{"compound": "ClLiNY (11-20)", "space_group": "R3m", "system": "7.0 Å film", "method": "HSE06@PBE", "calculated minimum vertical band gap [eV]": 2.900}
{"compound": "ordered Cd0.5Zn0.5Te (11-20)", "space_group": "P3m1", "system": "8.8 Å film", "method": "r²SCAN", "specific surface energy [J m⁻²]": 0.22}
{"compound": "Al2N4ScY", "space_group": "Pmm2", "method": "PET-MAD-S 1.6 (machine-learned potential)", "formation energy [eV/atom]": -1.61}
{"compound": "monoclinic molybdenum(IV) telluride", "system": "isolated sheet, 2 layers", "method": "PBE+D3(BJ)", "average nearest-neighbor distance [Å]": 2.732, "vertical height h between the lowest and highest atoms [Å]": 10.79, "average interlayer distance d [Å]": 6.676}
{"compound": "Ge3NiPt2Ti3", "space_group": "I-4m2", "method": "GGA-PBE", "bulk modulus K [GPa]": 148}
{"compound": "BiSb3Se6", "space_group": "R3m", "method": "SevenNet-l3i5+D3(BJ) (machine-learned potential)", "formation energy [eV/atom]": -0.31}
{"compound": "ordered In0.4Ga0.2Al0.4As (11-20)", "space_group": "R3m", "system": "4.1 Å film", "method": "MACE-MPA-0 (machine-learned potential)", "specific surface energy [J m⁻²]": 0.47}
{"compound": "L12 Ni3Mn", "space_group": "Pm-3m", "observed": "saturation moment per atom 1.1 μB (Cu3Au type, 0 K, ordered)", "method": "PW91", "net magnetization [μB per atom]": 1.19}